formula & symmetry & method & remark & result \\
\hline
BRuU & Pnma, no. 62 & r2SCAN & the magnetic order is undecided & maximum atomic magnetic moment μ$_{max}$ 1.41 μ_B; net magnetization 0.46 T; unsigned degree of spin polarisation at E$_F$ 56 %; E(lowest non-FM order) − E(FM) 1 meV per magnetic atom \\
NaO$_6$RuTe & P2/c, no. 13 & r2SCAN+rVV10 & - & maximum atomic magnetic moment μ$_{max}$ 1.51 μ_B; net magnetization 0.30 T \\